rVV10 gives a neutral Sn vacancy (next to 6 S) in HfSnS2Te2 (P3m1) (36-atom cell) a mean outward shift of the defect site's first shell of neighbours of -0.006 Å and a largest shift of a host atom of 0.508 Å.
r²SCAN gives a neutral Cr vacancy in CsCrTe₂ (R3m, No. 160) (28-atom cell) a mean outward shift of the defect site's first shell of neighbours of 0.165 Å and a largest shift of a host atom of 0.227 Å.
r²SCAN predicts that a neutral As vacancy (site 2 of 5) in Ga8P3As5 (Cm) (32-atom cell) has a mean outward shift of the defect site's first shell of neighbours of -0.156 Å and a largest shift of a host atom of 0.469 Å.
r²SCAN predicts that neutral antisite Si on the Sn sublattice (site 1 of 2) in Si₃Ge₂Sn (Pmm2, No. 25) (24-atom cell) has a mean outward shift of the defect site's first shell of neighbours of -0.167 Å and a largest shift of a host atom of 0.170 Å.
r²SCAN gives a neutral N vacancy (site 4 of 4) in ScIn₆GaN₈ (C2/m, No. 12) (32-atom cell) a mean outward shift of the defect site's first shell of neighbours of 0.006 Å and a largest shift of a host atom of 0.046 Å.
r²SCAN predicts that a neutral vanadium vacancy (site 2 of 2) in V₂FeGa (Ama2, No. 40) (32-atom cell) has a mean outward shift of the defect site's first shell of neighbours of 0.000 Å and a largest shift of a host atom of 0.184 Å.
r²SCAN gives a neutral Si vacancy (site 3 of 3) in Ca₂Ni₃AlSi₄ (P-4m2, No. 115) (30-atom cell) a mean outward shift of the defect site's first shell of neighbours of -0.018 Å and a largest shift of a host atom of 0.448 Å.
r²SCAN predicts that neutral antisite Al on the Sb sublattice (next to 1 Al and 3 In) in InAl₂PSb₂ (P3m1, No. 156) (54-atom cell) has a mean outward shift of the defect site's first shell of neighbours of -0.140 Å and a largest shift of a host atom of 0.259 Å.
r²SCAN gives a neutral Ir vacancy (next to 4 Cu and 8 Ir) in Ir₃Cu (C2/m, No. 12) (36-atom cell) a mean outward shift of the defect site's first shell of neighbours of -0.031 Å and a largest shift of a host atom of 0.067 Å.
r²SCAN predicts that a neutral Al vacancy (site 2 of 2) in Y₉Al₃N₂ (P-3m1, No. 164) (28-atom cell) has a mean outward shift of the defect site's first shell of neighbours of 0.031 Å and a largest shift of a host atom of 0.791 Å.
GGA-PBEsol gives a neutral Sb vacancy (site 2 of 6) in InGa₇As₂Sb₆ (P1, No. 1) (32-atom cell) a mean outward shift of the defect site's first shell of neighbours of -0.575 Å and a largest shift of a host atom of 1.057 Å.
HSE gives a neutral O vacancy (next to 1 Hf and 2 Ti) in hafnium titanate (HfTiO₄) (Pnc2, No. 30) (24-atom cell) a mean outward shift of the defect site's first shell of neighbours of 0.050 Å and a largest shift of a host atom of 0.254 Å.
r²SCAN gives a neutral Zn vacancy in Mg₄Rh₅Zn (P4/mmm, No. 123) (40-atom cell) a mean outward shift of the defect site's first shell of neighbours of -0.110 Å and a largest shift of a host atom of 0.130 Å.
r²SCAN gives a neutral Si vacancy (site 2 of 3) in SnSi9 (I-4) (30-atom cell) a mean outward shift of the defect site's first shell of neighbours of -0.310 Å and a largest shift of a host atom of 1.032 Å.
r²SCAN gives a neutral As vacancy in Cs₄Au₂AsBi (Amm2, No. 38) (32-atom cell) a mean outward shift of the defect site's first shell of neighbours of -0.222 Å and a largest shift of a host atom of 0.276 Å.
r²SCAN gives neutral antisite Ca on the Pt sublattice in Ca₂PtNiN (P4/mmm, No. 123) (30-atom cell) a mean outward shift of the defect site's first shell of neighbours of 0.216 Å and a largest shift of a host atom of 0.316 Å.
r²SCAN predicts that neutral antisite Cu on the Al sublattice (8-fold site) in Co₃CuAl₄ (P4/mmm, No. 123) (32-atom cell) has a mean outward shift of the defect site's first shell of neighbours of 0.008 Å and a largest shift of a host atom of 0.047 Å.
GGA-PBEsol gives neutral antisite N on the P sublattice in Ga₂Al₂N₃P (R3m, No. 160) (32-atom cell) a mean outward shift of the defect site's first shell of neighbours of -0.249 Å and a largest shift of a host atom of 0.337 Å.
r²SCAN predicts that a neutral Au vacancy in Ca₃Au₂AgIn₃ (P31m, No. 157) (27-atom cell) has a mean outward shift of the defect site's first shell of neighbours of -0.003 Å and a largest shift of a host atom of 0.057 Å.
r²SCAN predicts that neutral antisite vanadium on the W sublattice in WTi₂VC₄ (R-3m, No. 166) (32-atom cell) has a mean outward shift of the defect site's first shell of neighbours of -0.030 Å and a largest shift of a host atom of 0.032 Å.
r²SCAN predicts that a neutral N vacancy in LaZrN₂ (R-3m, No. 166) (28-atom cell) has a mean outward shift of the defect site's first shell of neighbours of 0.129 Å and a largest shift of a host atom of 0.130 Å.
r²SCAN predicts that a neutral Ga-on-Al antisite (next to 2 As and 2 P) in Ga2Al2P3As (Pm) (32-atom cell) has a mean outward shift of the defect site's first shell of neighbours of -0.001 Å and a largest shift of a host atom of 0.004 Å.
GGA-PBEsol predicts that a neutral Sb-on-Ni antisite in TmNiSb (F-43m) (24-atom cell) has a mean outward shift of the defect site's first shell of neighbours of 0.231 Å and a largest shift of a host atom of 0.297 Å.
r²SCAN predicts that a neutral Si vacancy (next to 4 Ge) in Si₂GeSn (R3m, No. 160) (32-atom cell) has a mean outward shift of the defect site's first shell of neighbours of 0.012 Å and a largest shift of a host atom of 0.369 Å.